HSE06 hybrid DFT predicts that N on O's site with added H near the interface of amorphous Al2O3 on β-Ga2O3(-201) (depth 1.1 Å in β-Ga2O3 (from interface 1)) (remark: one site in one model; shallow levels aren't counted; the passivant doesn't stay bonded at the defect; includes a wider rearrangement of the stack) has a stable charge with the Fermi level at the VBM of β-Ga2O3 of 2 e and a stable charge with the Fermi level at the CBM of β-Ga2O3 of 0.00 e.